DFT results

[r2SCAN] low-density amorphous InGaZnO₄ (5.24 g/cm³), In atom (bonded to 6 O; 3.86 Å from the defect) at an O vacancy (charge +2; the missing O was bonded to 2 In, 1 Ga and 1 Zn; nearest metals Zn at 1.9 Å, Ga at 2.0 Å, In at 2.3 Å, In at 3.1 Å and In at 3.6 Å) (remark: not checked against measurements; a learned potential made the glass; includes a lasting rearrangement of the glass; without the cell's charged background, about 0.2 eV higher per unit of positive charge; with the core hole its sign may differ): In 1s XPS binding energy shift (initial-state approximation) referenced to the mean of all In sites in the defect-free film = 0.06 eV, In 1s BE shift (initial state only, same atom, defective minus pristine) = 0.12 eV
[r2SCAN] amorphous indium zinc oxide with an atomic In:Zn ratio of 1:1, In atom (bonded to 6 O; 3.55 Å from the defect) at an O vacancy (charge +2; the missing O was bonded to 4 In; nearest metals In at 1.8 Å, In at 2.3 Å, In at 2.7 Å, In at 2.7 Å and In at 3.4 Å) (remark: not checked against measurements; a learned potential made the glass; the structure isn't a minimum in HSE06; includes a lasting rearrangement of the glass; without the cell's charged background, about 0.2 eV higher per unit of positive charge; with the core hole its sign may differ): In 1s XPS binding energy shift (initial-state approximation) referenced to the mean of all In sites in the defect-free film = -0.35 eV, In 1s BE shift (initial state only, same atom, defective minus pristine) = -0.39 eV
[r2SCAN] In₂O₃ in the amorphous phase, In atom (with a share of the trapped electrons; neighbours O at 2.10, 2.11, 2.21 and 2.32 Å; nearest metal In at 2.96 Å; 1.51 Å from the defect) at an O vacancy (charge 0; the missing O was bonded to 3 In; nearest metals In at 1.5 Å, In at 2.0 Å, In at 2.3 Å, In at 3.4 Å and In at 3.6 Å) (remark: not checked against measurements; a learned potential made the glass; it may ionize in a larger cell; with the core hole its sign may differ): In 1s XPS binding energy shift (initial-state approximation) referenced to the mean of all In sites in the defect-free film = 0.28 eV, In 1s BE shift (initial state only, same atom, defective minus pristine) = 0.61 eV
[r2SCAN] amorphous indium gallium oxide with an atomic In:Ga ratio of 1:1, In atom (bonded to 5 O; to 6 O without the defect; 2.60 Å from the defect) at interstitial H (charge +1; as a hydroxyl; nearest metals Ga at 2.4 Å, In at 2.6 Å, In at 2.6 Å, In at 2.9 Å and In at 3.2 Å) (remark: not checked against measurements; a learned potential made the glass; without the cell's charged background, about 0.2 eV higher per unit of positive charge; with the core hole its sign may differ): In 1s XPS binding energy shift (initial-state approximation) referenced to the mean of all In sites in the defect-free film = 0.08 eV, In 1s BE shift (initial state only, same atom, defective minus pristine) = 0.50 eV
[r2SCAN] amorphous indium gallium zinc oxide with an atomic ratio of In:Ga:Zn = 4:2:3, In atom (bonded to 4 O; to 5 O without the defect; 3.24 Å from the defect) at an O vacancy holding two H (charge +2; as one H on metal and a hydroxyl; the missing O was bonded to 1 In, 1 Ga and 2 Zn; nearest metals Ga at 1.8 Å, Zn at 2.1 Å, In at 2.5 Å, Zn at 2.9 Å and Zn at 3.5 Å) (remark: not checked against measurements; a learned potential made the glass; without the cell's charged background, about 0.2 eV higher per unit of positive charge; with the core hole its sign may differ): In 1s XPS binding energy shift (initial-state approximation) referenced to the mean of all In sites in the defect-free film = 0.19 eV, In 1s BE shift (initial state only, same atom, defective minus pristine) = 0.07 eV
[r2SCAN] amorphous In-Ga-Zn oxide (In:Ga:Zn = 1:3:2), In atom (bonded to 5 O; 3.54 Å from the defect) at an O vacancy holding one H (charge -1; as H on metal; the missing O was bonded to 1 In and 2 Ga; nearest metals Ga at 1.5 Å, Ga at 1.7 Å, In at 2.7 Å, Zn at 3.1 Å and In at 3.5 Å) (remark: not checked against measurements; a learned potential made the glass; metals trap two of the electrons, and in HSE06 such forms are almost never as stable as charge +1; without the cell's charged background, about 0.2 eV higher per unit of positive charge; with the core hole its sign may differ): In 1s XPS binding energy shift (initial-state approximation) referenced to the mean of all In sites in the defect-free film = -0.09 eV, In 1s BE shift (initial state only, same atom, defective minus pristine) = -0.20 eV
[r2SCAN] amorphous indium gallium oxide with an atomic In:Ga ratio of 3:1, In atom (with a share of the trapped electrons; neighbours O at 2.11, 2.17, 2.28 and 2.58 Å; nearest metal In at 2.79 Å; 2.97 Å from the defect) at an O vacancy holding one H (charge -1; as H on metal; the missing O was bonded to 3 In and 1 Ga; nearest metals Ga at 1.6 Å, In at 2.3 Å, In at 2.6 Å, In at 3.0 Å and In at 3.6 Å) (remark: not checked against measurements; a learned potential made the glass; it may ionize in a larger cell; metals trap two of the electrons, and in HSE06 such forms are almost never as stable as charge +1; without the cell's charged background, about 0.2 eV higher per unit of positive charge; with the core hole its sign may differ): In 1s XPS binding energy shift (initial-state approximation) referenced to the mean of all In sites in the defect-free film = 0.28 eV, In 1s BE shift (initial state only, same atom, defective minus pristine) = -0.33 eV
[r2SCAN] amorphous indium zinc oxide with an atomic In:Zn ratio of 5:1, In atom (bonded to 6 O; 3.50 Å from the defect) at interstitial H (charge -1; as H on metal; nearest metals Zn at 1.6 Å, In at 1.9 Å, In at 2.9 Å, Zn at 3.1 Å and In at 3.5 Å) (remark: not checked against measurements; a learned potential made the glass; usually not the lowest form at this charge; without the cell's charged background, about 0.2 eV higher per unit of positive charge; with the core hole its sign may differ): In 1s XPS binding energy shift (initial-state approximation) referenced to the mean of all In sites in the defect-free film = -0.09 eV, In 1s BE shift (initial state only, same atom, defective minus pristine) = -0.19 eV
[r2SCAN] amorphous In-Ga-Zn oxide (In:Ga:Zn = 2:1:2), In atom (bonded to 4 O; to 5 O without the defect; 3.72 Å from the defect) at interstitial H (charge -1; as H on metal; nearest metals Ga at 1.7 Å, Ga at 1.8 Å, In at 2.7 Å, Zn at 3.0 Å and Ga at 3.3 Å) (remark: not checked against measurements; a learned potential made the glass; usually not the lowest form at this charge; without the cell's charged background, about 0.2 eV higher per unit of positive charge; with the core hole its sign may differ): In 1s XPS binding energy shift (initial-state approximation) referenced to the mean of all In sites in the defect-free film = 0.04 eV, In 1s BE shift (initial state only, same atom, defective minus pristine) = -0.23 eV
[r2SCAN] amorphous In-Ga-Zn oxide (In:Ga:Zn = 5:1:3), In atom (with a share of the trapped electrons; neighbours O at 2.07, 2.17, 2.21 and 2.23 Å; nearest metal Zn at 3.04 Å; 1.83 Å from the defect) at an O vacancy holding one H (charge -1; as H on metal; the missing O was bonded to 1 Ga and 2 Zn; nearest metals In at 1.6 Å, In at 1.8 Å, Zn at 1.9 Å, Zn at 3.5 Å and In at 3.6 Å) (remark: not checked against measurements; a learned potential made the glass; it may ionize in a larger cell; metals trap two of the electrons, and in HSE06 such forms are almost never as stable as charge +1; without the cell's charged background, about 0.2 eV higher per unit of positive charge; with the core hole its sign may differ): In 1s XPS binding energy shift (initial-state approximation) referenced to the mean of all In sites in the defect-free film = 0.07 eV, In 1s BE shift (initial state only, same atom, defective minus pristine) = -0.24 eV
[r2SCAN] amorphous In-Ga-Zn oxide (In:Ga:Zn = 10:1:1), In atom (bonded to 4 O; 2.98 Å from the defect) at an O vacancy (charge +2; the missing O was bonded to 3 In; nearest metals In at 2.3 Å, In at 2.5 Å, In at 3.0 Å, In at 3.2 Å and In at 3.5 Å) (remark: not checked against measurements; a learned potential made the glass; without the cell's charged background, about 0.2 eV higher per unit of positive charge; with the core hole its sign may differ): In 1s XPS binding energy shift (initial-state approximation) referenced to the mean of all In sites in the defect-free film = 0.67 eV, In 1s BE shift (initial state only, same atom, defective minus pristine) = 0.57 eV
[r2SCAN] amorphous In-Ga-Zn oxide (In:Ga:Zn = 1:2:1), In atom (bonded to 5 O and 1 H; to 6 O without the defect; 1.92 Å from the defect) at interstitial H (charge -1; as H on metal; nearest metals Zn at 1.6 Å, In at 1.9 Å, Ga at 2.8 Å, In at 2.9 Å and In at 2.9 Å) (remark: not checked against measurements; a learned potential made the glass; usually not the lowest form at this charge; without the cell's charged background, about 0.2 eV higher per unit of positive charge; with the core hole its sign may differ): In 1s XPS binding energy shift (initial-state approximation) referenced to the mean of all In sites in the defect-free film = -0.30 eV, In 1s BE shift (initial state only, same atom, defective minus pristine) = 0.10 eV
[r2SCAN] amorphous indium gallium zinc oxide with an atomic ratio of In:Ga:Zn = 1:1:2, In atom (bonded to 6 O; 3.73 Å from the defect) at an O vacancy holding one H (charge +1; as H on metal; the missing O was bonded to 1 In, 1 Ga and 2 Zn; nearest metals Zn at 1.9 Å, Zn at 1.9 Å, In at 2.3 Å, Ga at 2.9 Å and Ga at 3.6 Å) (remark: not checked against measurements; a learned potential made the glass; without the cell's charged background, about 0.2 eV higher per unit of positive charge; with the core hole its sign may differ): In 1s XPS binding energy shift (initial-state approximation) referenced to the mean of all In sites in the defect-free film = 0.18 eV, In 1s BE shift (initial state only, same atom, defective minus pristine) = 0.20 eV
[r2SCAN] amorphous indium gallium zinc oxide with an atomic ratio of In:Ga:Zn = 2:2:1, In atom (bonded to 5 O; 3.18 Å from the defect) at interstitial H (charge -1; as a hydroxyl; nearest metals Ga at 2.4 Å, Zn at 2.6 Å, Zn at 2.6 Å, In at 2.8 Å and Ga at 2.9 Å) (remark: not checked against measurements; a learned potential made the glass; it may ionize in a larger cell; metals trap two of the electrons, and in HSE06 such forms are almost never as stable as charge +1; without the cell's charged background, about 0.2 eV higher per unit of positive charge; with the core hole its sign may differ): In 1s XPS binding energy shift (initial-state approximation) referenced to the mean of all In sites in the defect-free film = 0.13 eV, In 1s BE shift (initial state only, same atom, defective minus pristine) = 0.16 eV
[r2SCAN] amorphous indium gallium zinc oxide with an atomic ratio of In:Ga:Zn = 1:1:4, In atom (with a share of the trapped electrons; neighbours O at 2.17, 2.20, 2.23, 2.27 and 2.57 Å; nearest metal Ga at 2.82 Å; 1.77 Å from the defect) at an O vacancy (charge 0; the missing O was bonded to 1 In, 1 Ga and 1 Zn; nearest metals Ga at 1.4 Å, In at 1.8 Å, Zn at 2.5 Å, In at 3.5 Å and In at 3.5 Å) (remark: not checked against measurements; a learned potential made the glass; with the core hole its sign may differ): In 1s XPS binding energy shift (initial-state approximation) referenced to the mean of all In sites in the defect-free film = 0.19 eV, In 1s BE shift (initial state only, same atom, defective minus pristine) = 0.45 eV
[r2SCAN] amorphous indium gallium zinc oxide with an atomic ratio of In:Ga:Zn = 5:1:6, In atom (neighbours O at 2.11, 2.13, 2.15 and 2.25 Å; H at 1.85 Å; nearest metal Ga at 3.20 Å; 1.65 Å from the defect) at an O vacancy holding one H (charge -1; as H on metal; the missing O was bonded to 4 In; nearest metals In at 1.7 Å, In at 2.2 Å, In at 2.3 Å, In at 2.6 Å and In at 3.7 Å) (remark: not checked against measurements; a learned potential made the glass; it may ionize in a larger cell; metals trap two of the electrons, and in HSE06 such forms are almost never as stable as charge +1; without the cell's charged background, about 0.2 eV higher per unit of positive charge; with the core hole its sign may differ): In 1s XPS binding energy shift (initial-state approximation) referenced to the mean of all In sites in the defect-free film = 0.35 eV, In 1s BE shift (initial state only, same atom, defective minus pristine) = 0.33 eV
[r2SCAN] amorphous indium gallium zinc oxide with an atomic ratio of In:Ga:Zn = 3:1:1, In atom (bonded to 5 O and 1 H; to 5 O without the defect; 1.99 Å from the defect) at an O vacancy holding two H (charge +2; as one H on metal and a hydroxyl; the missing O was bonded to 3 In; nearest metals In at 1.8 Å, In at 2.5 Å, In at 2.7 Å, Zn at 3.3 Å and In at 3.5 Å) (remark: not checked against measurements; a learned potential made the glass; without the cell's charged background, about 0.2 eV higher per unit of positive charge; with the core hole its sign may differ): In 1s XPS binding energy shift (initial-state approximation) referenced to the mean of all In sites in the defect-free film = 0.12 eV, In 1s BE shift (initial state only, same atom, defective minus pristine) = 0.02 eV
[r2SCAN] amorphous indium gallium zinc oxide with an atomic ratio of In:Ga:Zn = 3:1:2, In atom (bonded to 4 O; to 5 O without the defect; 3.44 Å from the defect) at interstitial H (charge +1; as a hydroxyl; nearest metals Zn at 2.2 Å, Ga at 2.5 Å, Ga at 2.8 Å, Zn at 2.8 Å and In at 3.0 Å) (remark: not checked against measurements; a learned potential made the glass; without the cell's charged background, about 0.2 eV higher per unit of positive charge; with the core hole its sign may differ): In 1s XPS binding energy shift (initial-state approximation) referenced to the mean of all In sites in the defect-free film = 0.58 eV, In 1s BE shift (initial state only, same atom, defective minus pristine) = 0.16 eV
[r2SCAN] amorphous indium gallium zinc oxide with an atomic ratio of In:Ga:Zn = 1:4:1, In atom (with a share of the trapped electrons; neighbours O at 2.13, 2.18, 2.20 and 2.26 Å; nearest metal Ga at 2.65 Å; 4.54 Å from the defect) at interstitial H (charge -1; as a hydroxyl; nearest metals Ga at 2.4 Å, In at 2.4 Å, Ga at 2.6 Å, Ga at 2.7 Å and Ga at 3.3 Å) (remark: not checked against measurements; a learned potential made the glass; metals trap two of the electrons, and in HSE06 such forms are almost never as stable as charge +1; includes a lasting rearrangement of the glass; without the cell's charged background, about 0.2 eV higher per unit of positive charge; with the core hole its sign may differ): In 1s XPS binding energy shift (initial-state approximation) referenced to the mean of all In sites in the defect-free film = -0.12 eV, In 1s BE shift (initial state only, same atom, defective minus pristine) = -0.13 eV
[r2SCAN] amorphous indium gallium zinc oxide with an atomic ratio of In:Ga:Zn = 2:1:1, In atom (bonded to 7 O; to 6 O without the defect; 3.56 Å from the defect) at an O vacancy holding one H (charge -1; as H on metal; the missing O was bonded to 3 In and 1 Ga; nearest metals In at 1.8 Å, In at 2.4 Å, Ga at 2.6 Å, In at 3.5 Å and In at 3.6 Å) (remark: not checked against measurements; a learned potential made the glass; it may ionize in a larger cell; metals trap two of the electrons, and in HSE06 such forms are almost never as stable as charge +1; includes a lasting rearrangement of the glass; without the cell's charged background, about 0.2 eV higher per unit of positive charge; with the core hole its sign may differ): In 1s XPS binding energy shift (initial-state approximation) referenced to the mean of all In sites in the defect-free film = -0.15 eV, In 1s BE shift (initial state only, same atom, defective minus pristine) = -0.25 eV
[r2SCAN] amorphous indium zinc oxide with an atomic In:Zn ratio of 2:1, In atom (bonded to 5 O; to 6 O without the defect; 2.59 Å from the defect) at an O vacancy holding two H (charge +2; as one H on metal and a hydroxyl; the missing O was bonded to 4 In; nearest metals In at 2.1 Å, In at 2.2 Å, In at 2.7 Å, In at 3.1 Å and In at 3.5 Å) (remark: not checked against measurements; a learned potential made the glass; without the cell's charged background, about 0.2 eV higher per unit of positive charge; with the core hole its sign may differ): In 1s XPS binding energy shift (initial-state approximation) referenced to the mean of all In sites in the defect-free film = 0.03 eV, In 1s BE shift (initial state only, same atom, defective minus pristine) = 0.43 eV
[r2SCAN] amorphous indium gallium zinc oxide with an atomic ratio of In:Ga:Zn = 4:1:1, In atom (bonded to 5 O and 1 H; to 5 O without the defect; 2.09 Å from the defect) at interstitial H (charge -1; as H on metal; nearest metals In at 1.9 Å, In at 2.1 Å, In at 2.9 Å, In at 3.0 Å and Zn at 3.4 Å) (remark: not checked against measurements; a learned potential made the glass; usually not the lowest form at this charge; without the cell's charged background, about 0.2 eV higher per unit of positive charge; with the core hole its sign may differ): In 1s XPS binding energy shift (initial-state approximation) referenced to the mean of all In sites in the defect-free film = 0.14 eV, In 1s BE shift (initial state only, same atom, defective minus pristine) = -0.41 eV
[r2SCAN] amorphous indium zinc oxide with an atomic In:Zn ratio of 1:2, In atom (bonded to 5 O; 2.58 Å from the defect) at interstitial H (charge +1; as a hydroxyl; nearest metals Zn at 2.3 Å, In at 2.6 Å, In at 2.8 Å, In at 2.9 Å and Zn at 3.2 Å) (remark: not checked against measurements; a learned potential made the glass; without the cell's charged background, about 0.2 eV higher per unit of positive charge; with the core hole its sign may differ): In 1s XPS binding energy shift (initial-state approximation) referenced to the mean of all In sites in the defect-free film = 0.24 eV, In 1s BE shift (initial state only, same atom, defective minus pristine) = 0.10 eV